According to HSE06, Ba2TcO4 [I4/mmm] has a formation energy of -2.41 eV/atom.

According to r2SCAN, monoclinic Sr5PtC2S2 [Cm, #8] has a formation energy of -1.13 eV/atom.

According to r2SCAN, monoclinic Zn3Be2O5 (zinc beryllium oxide) [P21, #4] has a formation energy of -2.14 eV/atom.

At the r2SCAN level, orthorhombic W2RhZn intermetallic [Pmma, #51] shows a formation energy of -0.17 eV/atom.